First-principles data

1. BaPdPtO₆ (space group P312): r2SCAN mean phonon frequency (Ba) 86 cm-1, mean phonon frequency (Pd) 257 cm-1, mean phonon frequency (Pt) 193 cm-1, mean phonon frequency (O) 436 cm-1
2. Ba₄HfAs₄ (space group P4₂/nmc), at 600 kelvin: r2SCAN+rVV10 median free path (heat carriers) 16 nm, median speed (heat carriers) 1.6 km/s, median lifetime (heat carriers) 7.9 ps